Computed values

Formula  Symmetry  System  Theory  Remark  Surface energy [J/m2]
BaAg2Bi2  P4/nmm  (100) face, 7.4 Å thick  r²SCAN  -  0.5
PtAg  P4/nmm  (110) surface, 7.9 Å film  GGA-PBEsol  -  1.7
In3Ga2P3Sb2  Cm  (010) face, 8.4 Å thick  PET-OMat-S (machine-learned potential)  -  0.4
LuSn2  Cmcm  (001) surface, 8.5 Å film  r2SCAN+SOC  -  0.9
beta-SnTe  -  (11-20) face, 17.8 Å thick  vdW-DF2  doubtful: it includes the strain energy of another functional's geometry  0.2
alpha-NaVO3  C2/c  (110) surface, 13.8 Å film  MACE-MPA-0 (machine-learned potential)  -  0.3
MAX-phase Hf2AlC  -  (10-10) face, 14.0 Å thick  TM  doubtful: it includes the strain energy of another functional's geometry  2.8
WMoPd4  P4/mmm  (110) face, 7.7 Å thick  PET-OMat-S (machine-learned potential)  -  2.0
K2LiGaAs2  Cmce  (110) face, 14.4 Å thick  HSE  -  0.4
U2Pd2Sn  P4/mbm  (100) face, 3.7 Å thick  GAM  doubtful: it includes the strain energy of another functional's geometry  1.3
CaAuBi  F-43m  (110) face, 9.7 Å thick  r²SCAN  -  0.7
NaRhF6  Fm-3m  (001) face, 12.5 Å thick  SevenNet-l3i5 (machine-learned potential)  -  0.1
Ca2LaSbO6  P21/c  (001) surface, 16.5 Å film  MACE-MPA-0 (machine-learned potential)  doubtful: the cells may differ in a second way, such as a distortion that only some of them made, so their differences needn't come from the stated change  1.3
MgZn2S3  I-4m2  (100) surface, 7.7 Å film  MACE-MPA-0 (machine-learned potential)  -  0.5
SrMgZn2Ge2  P-3m1  (11-20) surface, 8.6 Å film  HSE12s  doubtful: it includes the strain energy of another functional's geometry  0.6
Zn2SiF8  C2/m  (100) surface, 8.7 Å film  HSE  -  0.5